trigonal Ba$_4$Nb$_2$O$_9$ (P$\bar{3}$m1), (01$\bar{1}$2) facet, terminated by half a layer of O over Nb by r2SCAN -> calculated energy gap at the surface 3.49 eV
PbFCl-type NdSeF, (101) facet, terminated by Se over F by r2SCAN (remark: 4f levels left out) -> calculated energy gap at the surface 1.11 eV
trigonal barium aluminosilicate (P$\bar{3}$), (10$\bar{1}$0) facet, terminated by half a layer of BaO$_2$ over AlSiO by r2SCAN -> calculated energy gap at the surface 3.80 eV
monoclinic Ba(N$_3$)Cl (P2$_1$/m), (010) facet, terminated by Ba(N3)Cl over Ba(N3)Cl by r2SCAN -> calculated energy gap at the surface 4.16 eV
trigonal Ba$_3$TeS$_2$ (P$\bar{3}$m1), (10$\bar{1}$0) facet, terminated by Ba (out of BaS) over S (out of BaS) and BaTe by r²SCAN+rVV10 -> calculated energy gap at the surface 1.19 eV
TmN (Fm-3m), (110) surface, ending in half a plane of TmN over TmN by r2SCAN (remark: 4f levels left out) -> calculated energy gap at the surface 0.51 eV
monoclinic ordered Sr$_{0.2}$Ca$_{0.8}$O (C2/m), (010) facet, terminated by SrCa$_4$O$_5$ over SrCa$_4$O$_5$ by r2SCAN -> calculated energy gap at the surface 2.58 eV
monoclinic CaZrSiO$_5$ (C2/c), (100) facet, terminated by O over O and CaZrSiO by r2SCAN -> calculated energy gap at the surface 4.47 eV
LaV3O9 (P21/m), (001) surface, ending in 2 O over VO by r2SCAN -> calculated energy gap at the surface 2.82 eV
triclinic Sm(IO$_3$)$_3$·2H$_2$O (P$\bar{1}$), (010) facet, terminated by half a layer of O over half a layer of H, O, 2 H, half a layer of O and IO by r²SCAN+rVV10 (remark: 4f levels left out) -> calculated energy gap at the surface 4.13 eV
orthorhombic ErPS (Pnma), (100) facet, terminated by P over ErS by r2SCAN (remark: 4f levels left out) -> calculated energy gap at the surface 0.00 eV
CuBa2TeO6(0 1 0) slab (P-1, No. 2), top layer Ba, then O by r2SCAN -> calculated energy gap at the surface 1.19 eV
triclinic Bi$_4$O$_7$ (P$\bar{1}$), (110) facet, terminated by Bi over O by r2SCAN -> calculated energy gap at the surface 1.53 eV
orthorhombic arsenic dioxide (Pnma), (101) facet, terminated by As over 2 O by r²SCAN+rVV10 -> calculated energy gap at the surface 2.85 eV
monoclinic Ba$_2$GeSe$_4$ (P2$_1$/m), (010) facet, terminated by Se over Ba$_2$GeSe$_2$ by r²SCAN+rVV10 -> calculated energy gap at the surface 1.81 eV
titanium dioxide(B) (C2/m), (110) facet, terminated by O over O and Ti by r2SCAN -> calculated energy gap at the surface 2.95 eV
ScGaO3 (P63cm), (10-10) surface, ending in O over ScGaO, O and ScGaO3 by r2SCAN -> calculated energy gap at the surface 3.75 eV
MgS2O7 (P-1), (010) surface, ending in half a plane of Mg over O by r2SCAN -> calculated energy gap at the surface 5.75 eV
triclinic RuP$_3$O$_9$ (P$\bar{1}$), (01$\bar{1}$) facet, terminated by O over P by r2SCAN -> calculated energy gap at the surface 0.18 eV
rock-salt cesium hydride (Fm$\bar{3}$m), (110) facet, terminated by CsH over CsH by r²SCAN+rVV10 -> calculated energy gap at the surface 2.23 eV
monoclinic YAg(CO$_3$)$_2$ (C2/c), (11$\bar{1}$) facet, terminated by O over CO, O, Ag, O and YCO$_2$ by r2SCAN -> calculated energy gap at the surface 2.67 eV
triclinic Y$_4$Zr$_3$O$_{12}$ (P$\bar{1}$), (01$\bar{2}$) facet, terminated by 3 O over O by r2SCAN -> calculated energy gap at the surface 4.26 eV
monoclinic Nd$_3$Si$_2$S$_8$Br (C2/c), (001) facet, terminated by Si over S by r2SCAN (remark: 4f levels left out) -> calculated energy gap at the surface 2.79 eV
rhombohedral NaErSe$_2$ (R$\bar{3}$m), (0001) facet, terminated by half a layer of Na over Se by r2SCAN (remark: 4f levels left out) -> calculated energy gap at the surface 2.30 eV